Computed values

r2SCAN meta-GGA gives HfRu2Sb (space group P4/mmm) a states at the Fermi level of 0.36 per eV per atom.
r2SCAN meta-GGA predicts that Al3CuHf3Ge2 (space group P-62m) has a states at the Fermi level of 0.14 per eV per atom.
r2SCAN meta-GGA gives AuPd9Mg2 (space group P4/mmm) a states at the Fermi level of 0.89 per eV per atom.
r2SCAN meta-GGA predicts that RuZrB4 (space group Pbam) has a states at the Fermi level of 0.24 per eV per atom.
r2SCAN meta-GGA gives SnMgSr (space group P63mc) a states at the Fermi level of 0.054 per eV per atom.
r2SCAN meta-GGA gives Sc6GeSe2S3 (space group C2/m) a states at the Fermi level of 0.44 per eV per atom.
r2SCAN meta-GGA gives Ga2Au2ScCa (space group P-3m1) a states at the Fermi level of 0.37 per eV per atom.
r2SCAN meta-GGA predicts that MgPd2Ga2 (space group P4/mbm) has a states at the Fermi level of 0.23 per eV per atom.
r2SCAN meta-GGA predicts that Sn3GaCa4 (space group Pmm2) has a states at the Fermi level of 0.24 per eV per atom.
r2SCAN meta-GGA gives half-Heusler PbAuEr a states at the Fermi level of 0.038 per eV per atom.
r2SCAN meta-GGA predicts that Pt9Zr2Y (space group P4/mmm) has a states at the Fermi level of 0.29 per eV per atom.
r2SCAN meta-GGA gives Ga5Zn2Sr (space group Immm) a states at the Fermi level of 0.22 per eV per atom.
r2SCAN meta-GGA predicts that YPtAl2 (space group Pnma) has a states at the Fermi level of 0.26 per eV per atom.
r2SCAN meta-GGA gives SrZn2In5 (space group Immm) a states at the Fermi level of 0.35 per eV per atom.
r2SCAN meta-GGA gives RuY3Sr (space group P63/mmc) a states at the Fermi level of 0.63 per eV per atom.
r2SCAN meta-GGA gives In5CoSr (space group P4/mmm) a states at the Fermi level of 0.36 per eV per atom.
r2SCAN meta-GGA gives Pt6MgSb (space group Fm-3m) a states at the Fermi level of 0.62 per eV per atom.
r2SCAN meta-GGA predicts that PbInOsTh2 (space group P21/m) has a states at the Fermi level of 0.61 per eV per atom.
r2SCAN meta-GGA gives Al2ZnMn (space group I4/mmm) a states at the Fermi level of 0.24 per eV per atom.
r2SCAN meta-GGA gives Y2CoNi3P4 (space group P-4m2) a states at the Fermi level of 0.20 per eV per atom.
r2SCAN meta-GGA predicts that Pd2NiMn (space group P4/mmm) has a states at the Fermi level of 0.62 per eV per atom.
r²SCAN+rVV10 gives Rb3Ag2RhCl9 (space group P-3m1) a states at the Fermi level of 0.19 per eV per atom.
r2SCAN meta-GGA predicts that Co3Pt12Cu (space group P4/mmm) has a states at the Fermi level of 0.85 per eV per atom.
r²SCAN+rVV10 gives Bi2SnIn6 (space group C2/m) a states at the Fermi level of 0.44 per eV per atom.